Computed values

At the r2SCAN meta-GGA level, the (201) surface plane of HfY3N4 (Cmmm) shows a vacuum work function of 1.7 eV.
At the r2SCAN+rVV10 level, a P63/mcm Zr5Ge3(10-10)/Fm-3m Co2FeSi(110) junction shows an ideal work of separation (W_sep) of 3.81 J m⁻², a d_min (film–substrate) of 2.54 Å and a work function difference (film minus the substrate) of -1.34 eV.
At the r2SCAN+rVV10 level, Fm-3m BaS(100) on Pm-3m SrTiO3(100) shows an ideal work of separation (W_sep) of 0.666 J m⁻², a d_min (film–substrate) of 2.46 Å and an interface dipole of -0.728 eV.
According to r2SCAN meta-GGA, δ-TaN has a D_calc of 15.24 g/cc, an energy relative to competing phases of 397 meV atom⁻¹, a cohesive energy of 7.33 eV atom⁻¹ and a DOS(EF) of 0.37 per eV per atom. In experiments on it, the density is 15.6 g/cm³ (δ, fcc). In experiments on TaN (hexagonal, P-62m), the cohesive energy is 7.8 eV per atom (atomization enthalpy at 298 K, thermochemical cycle).
At the r2SCAN+rVV10 with HSE06 band edges level, a P63/mmc CrSb(10-10) contact to Cmm2 V2MoO8(010) (remark: this method failed a lab check: a barrier's change between two metals on one substrate) shows an n-type SBH of 0.0109 eV and a p-type SBH of 1.94 eV.
According to r2SCAN meta-GGA, Sc3YO6 (P21/m) has a clamped-ion permittivity ε∞ computed with the r2SCAN functional of 4.51.
At the r2SCAN+rVV10 level, an I4/mmm TiAl3(101)/Cmcm CaPtO3(010) junction shows a d_min (film–substrate) of 1.71 Å and an interface dipole of -2.03 eV.
According to r2SCAN+rVV10 with HSE06 band edges, R-3c RhF3(10-14) on R-3m LaSb5O12(10-14) has a VBO (film relative to the substrate) of 0.690 eV and a CBO (film relative to the substrate) of -0.812 eV.